First-principles data

MACE-MPA-0 (machine-learned potential) predicts that intermetallic Sc₃Li₂Zn in No. 123 has a formation enthalpy of 0.01 eV/atom.
DFT (PBEsol) predicts that lutetium indium sulfide (Lu₂In₂S) in No. 166 has a lowest optical-branch frequency at the BZ center (negative for an imaginary mode) of 47.49 cm^-1.
hybrid DFT (HSE06) gives TiIrCoAl in F-43m a formation enthalpy of -1.05 eV/atom.
SevenNet-l3i5 (machine-learned potential) predicts that intermetallic Ag₈Al in No. 139 (ε_biax = -3% in the (110) plane) has a lowest optical-branch frequency at the BZ center (negative for an imaginary mode) of 75.07 cm^-1.
DFT (PBEsol) predicts that Cd₂SnSiP₄ in No. 82 has a formation enthalpy of -0.14 eV/atom.
hybrid DFT (HSE06) gives Cd3Ga3Bi3SeS2 in Cm an atomic volume of 29.3 Å³/atom.
rev-vdW-DF2 gives strontium iron rhodium phosphide (SrFeRhP₂) in No. 119 a mean density of states in a window of roughly ±0.4 eV centred on EF of 0.476 states/eV per atom.
DFT (r2SCAN) predicts that RbCu3SSe in P3m1 (on the lattice of CsCu3SSe) (remark: without LO-TO splitting) has an ω_max(Γ) of 396 cm^-1.
DFT (PBEsol) gives MgCd3S2Se2 in Fmm2 a formation enthalpy of -0.78 eV/atom.
r2SCAN+D4 predicts that BeZnSe2 in P-4m2 (remark: without LO-TO splitting) has an ω_max(Γ) of 519 cm^-1.
RPA@r2SCAN predicts that Ba2NF in R-3m has a formation enthalpy of -1.89 eV/atom.
DFT (PBEsol) predicts that barium lanthanum hafnium oxide (BaLa₂HfO₆) in No. 146 has a static k value of 19.7.
OFR2 predicts that intermetallic TiZr₂V in No. 216 (remark: doubtful) has a magnetic moment of 0.17 μB/atom.
hybrid DFT (HSE06) gives calcium lead tin telluride (CaPb₂SnTe₄) in No. 10 (under uniaxial strain of +2.4% in the [001] direction, other dimensions fixed) a lowest optical-branch frequency at the BZ center (negative for an imaginary mode) of -38.16 cm^-1.
hybrid DFT (HSE06) gives intermetallic Mg₆RhIn₂ in No. 189 a computed bandgap of 0.00 eV.
BEEF-vdW predicts that NaSbOCl4 in C2/m has a formation enthalpy of -1.19 eV/atom.
r2SCAN-L gives intermetallic MgInZr₈Ag₂ in No. 139 (constrained to the MgInZr₈Cu₂ lattice) a mean density of states in a window of roughly ±0.4 eV centred on EF of 0.844 states/eV per atom.
optPBE-vdW predicts that intermetallic ZrAgGa in No. 194 has an atomic volume of 18.7 Å³/atom.
PET-OMat-S (machine-learned potential) gives LiIn₂AsS₂ in No. 119 a lowest optical-branch frequency at the BZ center (negative for an imaginary mode) of 50.12 cm^-1, an orientation-averaged phonon thermal conductivity at 300 K of 10.16 W/(m·K), an in-plane (⊥ c) lattice thermal conductivity at 300 K of 12.82 W/(m·K) and an average κL at 300 K (isotopically pure) of 10.21 W/(m·K).
optB88-vdW gives CaRuAl2 in P4/mmm a computed bandgap of 0.00 eV.
hybrid DFT (HSE06) predicts that zinc indium tin nitride (ZnIn₂SnN₄) in No. 121 has a lowest optical-branch frequency at the BZ center (negative for an imaginary mode) of 135.4 cm^-1.
DFT (PBEsol) predicts that intermetallic PtNi₂Cu₃ in No. 187 has a K0 of 207 GPa.
DFT (PBEsol) predicts that BaMgHg2Al2 in P-3m1 has a lowest optical-branch frequency at the BZ center (negative for an imaginary mode) of 39.43 cm^-1.
HSE06+D3(BJ) predicts that YAt₃ in No. 63 has a computed bandgap of 1.86 eV.